| formula | space group | case | functional | result |
|---|---|---|---|---|
| Cd2PbSiSb4 | #121 | - | r²SCAN | theoretical density 5.879 g/cm3; mean nearest-neighbor separation 2.702 Å; lattice parameter a 6.439 Å; c-axis lattice parameter 12.91 Å; average of the 4 shortest interatomic distances from the Sb site 2.796 Å |
| HfZrAg | #107 | - | r²SCAN | theoretical density 10.04 g/cm3; mean nearest-neighbor separation 2.994 Å; lattice parameter a 3.231 Å; c-axis lattice parameter 11.96 Å; d_min(Ag–any atom) 2.961 Å |
| Mg4SnO5 | #79 | - | r²SCAN | theoretical density 4.281 g/cm3; mean nearest-neighbor separation 2.018 Å; lattice parameter a 6.579 Å; c-axis lattice parameter 5.304 Å; average of the 6 shortest interatomic distances from the Mg site 2.235 Å |
| ReW2MoSe8 | #44 | - | r2SCAN+D3(BJ) | theoretical density 8.659 g/cm3; mean nearest-neighbor separation 2.516 Å; lattice parameter a 3.283 Å; unit-cell parameter b 26.12 Å; c-axis lattice parameter 5.731 Å; average of the 6 shortest interatomic distances from the Re site 2.513 Å |
| SnGe | F-43m | - | r²SCAN | theoretical density 5.521 g/cm3; mean nearest-neighbor separation 2.654 Å; lattice parameter a 6.129 Å; d_min(Sn–any atom) 2.654 Å |
| V5MoC4 | #83 | - | r²SCAN | theoretical density 6.914 g/cm3; mean nearest-neighbor separation 2.153 Å; lattice parameter a 5.714 Å; c-axis lattice parameter 2.933 Å; average of the 4 shortest interatomic distances from the Mo site 2.211 Å |
| Mg2NiAu3Zn10 | Cm | - | r²SCAN | theoretical density 9.075 g/cm3; mean nearest-neighbor separation 2.583 Å; lattice parameter a 10.26 Å; unit-cell parameter b 8.470 Å; c-axis lattice parameter 5.944 Å; lattice parameter β (conventional cell) 106.7 ° |
| In6N3PAs2 | #156 | P3m1 ordered phase, 8% dissimilar pairs | r²SCAN | theoretical density 5.983 g/cm3; mean nearest-neighbor separation 2.305 Å; lattice parameter a 3.886 Å; c-axis lattice parameter 38.70 Å |
| CI5NS2 | P-1 | - | HSE06+D3 | theoretical density 3.307 g/cm3; mean nearest-neighbor separation 2.117 Å; c-axis lattice parameter 9.794 Å; mean first-shell distance at the I site 2.541 Å |
| LaNiO2 | #166 | - | PBEsol | theoretical density 5.447 g/cm3; mean nearest-neighbor separation 1.923 Å; lattice parameter a 3.868 Å; c-axis lattice parameter 16.20 Å; average of the 6 shortest interatomic distances from the La site 2.425 Å |
| YV2O6 | #162 | - | r²SCAN | theoretical density 4.601 g/cm3; mean nearest-neighbor separation 1.935 Å; lattice parameter a 4.969 Å; c-axis lattice parameter 4.841 Å; average of the 6 shortest interatomic distances from the V site 1.891 Å |
| Sc4Au4Te7Se | #160 | - | PBEsol | theoretical density 7.676 g/cm3; mean nearest-neighbor separation 2.720 Å; lattice parameter a 8.293 Å; c-axis lattice parameter 21.14 Å; average of the 6 shortest interatomic distances from the Au site 2.982 Å |
| K2PdH6 | #225 | - | HSE06 | theoretical density 2.303 g/cm3; mean nearest-neighbor separation 1.913 Å; lattice parameter a 8.193 Å; average of the 12 shortest interatomic distances from the K site 2.928 Å |
| In3AlP2Sb2 | #8 | - | r²SCAN | theoretical density 4.920 g/cm3; mean nearest-neighbor separation 2.530 Å; lattice parameter a 12.16 Å; unit-cell parameter b 8.657 Å; c-axis lattice parameter 8.684 Å; lattice parameter β (conventional cell) 90.48 ° |
| Cu2CdSnS3Se | Cc | - | r²SCAN | theoretical density 4.995 g/cm3; mean nearest-neighbor separation 2.347 Å; lattice parameter a 11.16 Å; unit-cell parameter b 7.978 Å; c-axis lattice parameter 7.969 Å; lattice parameter β (conventional cell) 90.37 ° |
| MgPt2 | #62 | - | r²SCAN | theoretical density 14.93 g/cm3; mean nearest-neighbor separation 2.716 Å; lattice parameter a 5.553 Å; unit-cell parameter b 3.977 Å; c-axis lattice parameter 8.350 Å; average of the 12 shortest interatomic distances from the Pt site 2.789 Å |